[HSE06] CuInS2(110) covered by BeTe(110) (remark: this method missed its lab check): conduction band offset (film relative to the substrate) = 1.79 eV